First-principles data

amorphous In-Ga-O with In:Ga = 2:1, O atom (bonded to 3 In and 1 Ga; 3.17 Å from the defect) at an O vacancy (charge 0; the missing O was bonded to 2 In and 1 Ga; nearest metals In at 1.6 Å, Ga at 1.7 Å, In at 2.6 Å, In at 3.3 Å and In at 3.6 Å) | r2SCAN (remark: such values missed their lab check; a learned potential made the glass) | C_Q (e²qQ/h) of ¹⁷O 1.15 MHz | quadrupolar asymmetry parameter ηQ 0.46
β-Si3N4(0001) functionalized with 6.0 NH2 and 6.0 NH per square nanometer, reaction Ta-N-H* + AlMe3 → Ta-N-AlMe2* + CH4 (next cycle's ligand exchange; following N-H* + TaCl5 → N-TaCl4* + HCl and then N-TaCl4* + NH3 → N-TaCl3(NH2)* + HCl and then N-TaCl3(NH2)* + NH3 → N-TaCl2(NH2)2* + HCl and then N-TaCl2(NH2)2* + NH3 → N-TaCl(NH2)3* + HCl and then N-TaCl(NH2)3* + NH3 → N-Ta(NH2)4* + HCl; the grafted Ta is bonded to one NH of the surface), in-plane supercell area of 1.50 nm² | HSE06-D3(BJ)//r2SCAN+rVV10 | calculated thin-slab band gap including surface states before the reaction 4.10 eV | ε_HOMO of the starting slab relative to the vacuum level -4.96 eV | E_LUMO − E_vac of the slab before reaction -0.86 eV | calculated E_LUMO − E_HOMO of the thin slab after the step (surface states counted, any volatile product removed) 4.22 eV | highest occupied level of the slab relative to the vacuum level after the reaction and removal of any gaseous product -5.79 eV | E_LUMO − E_vac of the slab after reaction, with any gaseous byproduct removed -1.57 eV
Al-site P at the commensurate Al3Sc(111)/TiN(111) heterointerface, Ti-terminated on the TiN side, one solute per 0.87 nm² of interface, lattice-matched at 1:4 surface cells with a 0° twist, mismatch strain of -3.4% and -3.4% taken up by TiN | r2SCAN (remark: this method missed its lab check; an idealized interface, with no sites tried inside the TiN; the conductor would break within itself first) | Rice-Wang embrittlement energy per solute atom, signed negative for embrittlers and positive for cohesion enhancers, solute ending up on the Al3Sc fracture surface -0.58 eV | ΔW_sep (solute on the Al3Sc fracture surface) -0.11 J m-2
a-SiO2 with F at an areal density of 4.1 × 10¹⁴ cm⁻², etch step (*O)SiF3 + HF(g) → *OH + SiF4(g) (HF breaking the last Si-O back bond; once the site has reacted with 2 HF), four-coordinate Si site, Si-F = 1.56/1.57/1.57 Å and Si-O = 1.60 Å in the initial state, 1.60 Å bond dissociates, 1.45 nm² periodic cell | HSE06-D3(BJ)//r2SCAN+rVV10 with a ωB97M-V cluster correction (remark: not checked against measurements; one patch of a glass that a learned potential made; one site of one small amorphous model; the surface is metastable, as it has a lower form) | adsorption energy ΔE_ads of the unreacted species (more negative = more strongly bound) -0.34 eV | energy of the separated products relative to the separated reactants 0.01 eV | reaction energy ΔEr (free reactants to adsorbed products, desorption excluded) -0.36 eV | desorption energy E_des of the volatile product 0.37 eV
amorphous SiO2 with a monoclinic HfO2(001) overlayer, O atom (bonded to 1 Si at 1.64 Å and 2 Hf at 2.17 to 2.27 Å; 2.1 Å from the defect's centre; 0.1 Å into the monoclinic HfO2 from the interface) at an O vacancy (charge +2; 0.7 Å into the monoclinic HfO2 from the interface) in a stack | r2SCAN ΔSCF on HSE06 geometries (remark: atoms' shifts narrowly missed their lab check; one small model of the interface) | ΔEB(O 1s) relative to the average inside defect-free monoclinic HfO2 2.02 eV
nickel silicide NiSi (Pnma), random substitution of silicon by tin, Si-site fraction 12%, overall site fraction 6.2/100, no phonons, direction-averaged | PBEsol + Kubo-Greenwood (remark: the extrapolation to zero broadening is over 20% unsure) | ρ0 14.5 μΩ-cm | residual resistivity per unit defect concentration 2.3 μΩ cm per % of sites
gallium nitride GaN, Sc–Mn defect pair (Sc_Ga–Mn_Ga), charge +1, spin 3/2, about Cs symmetry, nucleus: Ga with 4 N at 1.93 to 2.01 Å, 3.15 Å from the atom with the most spin, mean of 2 alike | PBEsol on HSE06 geometries (remark: the isotropic part lacks core polarization) | gallium-69 contact hyperfine constant 23.2 MHz | Ga-69 dipolar hyperfine constant A_dip (A∥ = A_iso + 2A_dip) 1.63 MHz
formation of SiHCl2* and Cl* from SiHCl3* on the Co/Si-terminated CoSi(100) slab at an initial coverage of 13.7 Si* per nm², in-plane cell area 1.17 nm² | r2SCAN+rVV10//rev-vdW-DF2 (remark: the same calculation in rev-vdW-DF2 missed its lab check on clean surfaces' barriers; the saddle is mainly another motion than the bond's breaking; the slab's lower magnetic state isn't used; it binds differently on the clean surface) | difference in gas-referenced transition-state energy between the covered and clean surfaces (covered − clean) 1.51 eV
fluorinated anatase TiO2(101), with 5.2 terminal F and 5.2 bridging F per nm², after adsorbing 5.2 HF per nm², removal of one surface atom as TiF4(g), 1.16 nm² cell | HSE06//r2SCAN+rVV10 (remark: not checked against measurements; a rebuilt layer, which a real surface needn't reach; an upper bound) | removal energy at the easiest site found, with any ligands taken from the surface 3.07 eV
Ta5N6 (P63/mcm), Ga on Ta's site, the lowest of the inequivalent sites | r2SCAN (remark: not checked against measurements; the ideal crystal is unstable in this method) | heat of solution of gallium (references: bulk Ga and bulk Ta) 1.84 eV
aluminum nitride AlN, H–Zr defect pair (H_i–Zr_Al), charge -1, spin 1/2, about Cs symmetry, nucleus: H with 2 Al at 1.77 to 1.78 Å and 1 Zr at 1.85 Å, part of the defect, 1.85 Å from the atom with the most spin | HSE06 | isotropic ¹H HFCC a_iso -19.1 MHz | electron–nuclear dipolar coupling A_dip of ¹H (A∥ = A_iso + 2A_dip) -5.72 MHz | Voronoi spin population of the atom 0.069 electrons | s-projected spin magnetization within the atom's PAW sphere -0.005 electrons | l = 1 component of the spin population in the atom's PAW sphere 0.001 electrons
Ga-on-Al substitution close to the Al2O3/GaN(0001) heterointerface, 1.1 Å into amorphous Al2O3 from interface 2 (N face, (000-1), of GaN), site bonded to 1 N + 4 O | HISS (remark: one site in one model; the same calculation in HSE06 missed its lab check) | thermodynamic charge transition level ε(+1/0) referenced to the GaN valence band maximum 0.49 eV
amorphous Ga-Zn-O with Ga:Zn = 5:1, O atom (neighbours Ga at 1.87 Å (which has 4 O), Ga at 1.87 Å (4 O), Zn at 1.97 Å (4 O); 2.53 Å from the defect) at an O vacancy (charge 0; the missing O was bonded to 2 Ga and 1 Zn; nearest metals Ga at 1.4 Å, Ga at 1.6 Å, Zn at 2.3 Å, Ga at 2.8 Å and Ga at 3.2 Å), broadened by 1 eV, energy scale aligned to the experimental peak of ZnO | r2SCAN with half a core hole (remark: not checked against measurements; a learned potential made the glass) | O K-edge σ_abs at peak 1 of 3 1.40 Mb | O K-edge XANES peak height (absolute cross section, 2nd of 3 peaks) 0.66 Mb | O K-edge XANES peak cross-section (peak 3 of 3) 0.41 Mb
decomposition of surface-bound SiHF2 to surface-bound SiF2 and hydrogen adatom on Pt(111) | rev-vdW-DF2 (remark: the saddle is mainly another motion than the bond's breaking) | silicon-hydrogen distance in the activated complex (bond being broken) 1.51 Å | absolute value of the transition-state imaginary frequency, frozen slab 51 cm-1 | net Bader charge of the adsorbate at the transition state 0.54 e | ΔE_ZPE‡ for the forward reaction -0.02 eV
polar orthorhombic (Pca21) Hf0.5Zr0.5O2 with Ba on 6.25% of the cation sites and compensating vacancies on 3.12% of the O sites, (111) film with εxx = εyy = +2% in the film plane, one Hf15Zr15Ba2O62 SQS supercell, homogeneous reversal via space group Pbcm, O atoms traversing the cation planes | HSE06 on r2SCAN+rVV10 geometries (remark: the polar phase is strongly distorted) | calculated VBM–CBM gap (at the transition state) 5.02 eV
splitting of chemisorbed AlI3 into adsorbed AlI2 and an iodine adatom on Al-terminated Ni2Al3(10-11) | optB88-vdW//rev-vdW-DF2 (remark: the same calculation in rev-vdW-DF2 missed its lab check; it probably has a faster way to split) | intrinsic activation energy of the surface step, from the adsorbed reactant 0.26 eV | apparent activation energy relative to the gas-phase reactant -2.76 eV
decomposition of surface-bound CHCCHCHCHCC to surface-bound CCCHCHCHCC and hydrogen adatom on Rh(100) | optB88-vdW//rev-vdW-DF2 (remark: the same calculation in rev-vdW-DF2 missed its lab check) | intrinsic activation energy of the surface step, from the adsorbed reactant 0.98 eV
clean (0001) surface of hexagonal La2O3, O atom (bonded to H and C, and to La of the surface; donating an H bond to O) of intact adsorbed hexafluoroacetylacetone (enol), 0.83 nm⁻² coverage | r2SCAN ΔSCF on r2SCAN+rVV10 geometries (remark: its lab check passed, but had no case like this; the substrate's O line converged slowly; a little less sure, as it converged slowly) | O 1s relative binding energy (substrate line set to zero) 4.19 eV | final-state component of the O 1s CLS (referenced to the substrate line) 1.77 eV
tantalum nitride TaN (P-6m2), one Cl atom captured by the N monovacancy, Cl with 6 Ta and 8 N neighbors | r2SCAN (remark: rough, from a coarse k-mesh) | V_rel 8.8 Å^3
Sn-doped GaSb (F-43m, 2.7×10²⁰ cm⁻³, 1.56% of Ga sites substituted), neutral dopants in a periodic supercell, lattice constants fixed at the undoped r2SCAN+rVV10 values, without SOC | TASK on r2SCAN geometries (remark: the same calculation in HSE06 missed its lab check) | calculated bandgap shift of the undoped host with the same number of added electrons and a uniform compensating background -0.001 eV
monoclinic (P21/c) ZrO2 with Eu on 6.25% of the cation sites and compensating vacancies on 1.56% of the O sites, stress-free, one quasi-random Zr30Eu2O63 cell | HSE06 on r2SCAN+rVV10 geometries (remark: not checked against measurements) | total energy difference with respect to the polar Pca2_1 polymorph -50.9 meV per formula unit
h-BN, O–Mg defect pair (O_N–Mg_B), at the measured lattice, charge +1, spin 1/2, about Cs symmetry, nucleus: N with 3 B at 1.44 to 1.45 Å, 2.43 Å from the atom with the most spin, mean of 2 alike, the higher in isotropic coupling's size of 2 such | r2SCAN on HSE06 geometries (remark: in a test radical the isotropic part was over 25% off the all-electron value) | a_iso(¹⁴N) 6.00 MHz | nitrogen-14 anisotropic hyperfine parameter (A∥ − a)/2 1.91 MHz
near-interface Ge dangling bond backed by three Ge, Al2O3 on Ge(001), 0.6 Å into the Ge from interface 2, the lower (001) face of Ge against Al2O3, total charge 0, reaction: among the atoms of Ge• + HCl, a step that breaks O-Al, Al-Cl, O-H and Al-Cl and forms Ge-Cl, Ge-H and Al-O | HSE06 (remark: one path at one site in one model; a more direct path may be much lower; not checked against measurements) | transition-state energy relative to the isolated neutral dangling bond and gas-phase HCl 1.79 eV
cubic dysprosium(III) oxide, lead dopant on a dysprosium site, Wyckoff 8a site, 6-fold coordinated by O, mean neighbour distance 2.28 Å | DD-RSH-CAM (remark: spin-orbit coupling matters here, and is left out; a charge may not be stable; the host's gap may be too wide; this method missed its lab check; 4f levels left out) | charge-state transition level (1-/2-) referenced to the VBM 6.41 eV | charge-state transition level (1-/2-) under the CBM 0.31 eV | charge-state transition level (2-/3-) referenced to the VBM 6.53 eV | charge-state transition level (2-/3-) under the CBM 0.19 eV
gaseous MoCp, name: (cyclopentadienyl)molybdenum | binary-encounter-Bethe (BEB) theory on G0W0 levels//ωB97X-D3(BJ) (remark: not checked against measurements) | total electron ionization (EI) cross-section maximum 20.1 Å² | incident electron energy at maximum ionization cross section 66 eV
palladium silicide Pd2Si (P-62m), Sb hopping between interstitial positions | r2SCAN | q_Bader(Sb) at the transition state 0.36 e | transition-state antimony magnetic moment 0 μ_B | relaxation volume ΔV_rel at the transition state 38.1 Å^3 | shortest Sb-Si interatomic distance at the saddle point 2.47 Å | shortest Sb-Pd interatomic distance at the saddle point 2.54 Å
monoclinic HfO2 (P21/c), In on Hf's site next to Zr on Hf's site, charge +1, spin 1, about C1 symmetry, nucleus: O with 3 Hf at 2.10 to 2.15 Å and 1 O at 2.32 Å, 5.05 Å from the atom with the most spin | DD-PBE0 on HSE06 geometries | ¹⁷O Fermi contact term -23.4 MHz | A_dip(¹⁷O) (A∥ = A_iso + 2A_dip) -26.7 MHz | ¹⁷O quadrupolar coupling constant CQ -5.10 MHz | Voronoi spin population of the atom 0.327 electrons
the reaction CO2* → CO* + O* on Al/Cu-terminated η2-CuAl(001) (axes b < c < a) | rev-vdW-DF2 (remark: this method missed its lab check) | intrinsic activation energy of the surface step, from the adsorbed reactant 0.82 eV | apparent activation energy relative to the gas-phase reactant -0.73 eV
O at an interstitial site near the interface between (1-100)-oriented 4H-SiC and its SiO2 overlayer, 5.5 Å deep in the 4H-SiC at interface 2, 0 charge state bonded to 1 C + 1 Si, -2 charge state bonded to 4 Si | HISS (remark: one site in one model; one charge is only metastable; the same calculation in HSE06 missed its lab check) | (0/-1) charge transition level above the VBM of 4H-SiC 3.99 eV
C-type Y2O3, Fe substitutional on Y (Fe_Y), charge -2, spin 3/2, on the Y site with 6 O at a mean 2.28 Å, about C1 symmetry, nucleus: O with 1 Fe at 2.14 Å and 3 Y at 2.22 to 2.28 Å, 2.14 Å from the atom with the most spin | r2SCAN on HSE06 geometries (remark: in a test radical the isotropic part was over 25% off the all-electron value) | ¹⁷O Fermi contact term -5.96 MHz | A_dip(¹⁷O) (A∥ = A_iso + 2A_dip) 1.17 MHz
[TeO(C6H4O2)(OH)3]⁻ = [TeO2(C6H4O2)(OH)2]²⁻ + H⁺ (aqueous), ligand, in any protonation state: catecholate | r2SCAN-D4/SMD//B3LYP-D4 with no outer waters and a literature proton hydration energy (remark: the same calculation in ωB97M-V/SMD missed its lab check; the method's mean absolute error on like measurements is 4.0 log units) | −log₁₀ Ka (T = 25 °C) 12.9
amorphous In-Zn-O with In:Zn = 1:3, Zn atom (bonded to 4 O at 1.91 to 2.03 Å), defect-free, melt-quenched sample 7 | LAK on r2SCAN geometries (remark: such values missed their lab check; a learned potential made the glass) | ⁶⁷Zn C_Q -16.1 MHz